Calculated properties

1. c-indium(III) oxide, magnesium-for-indium substitution neighboring a gallium-for-indium substitution, charge 0, spin 1/2, on the In site with 6 O at a mean 2.18 Å and the In site with 6 O at a mean 2.19 Å, about C1 symmetry, nucleus: In with 5 O at 2.11 to 2.20 Å, 2.57 Å from the atom with the most spin: hybrid DFT (HSE06) (remark: a lower, rearranged state exists; the isotropic part lacks core polarization) smallest-magnitude principal value of the ¹¹⁵In hyperfine tensor -194 MHz, A(¹¹⁵In) principal value (second largest in magnitude) -198 MHz, largest-magnitude principal component of the indium-115 hyperfine interaction -199 MHz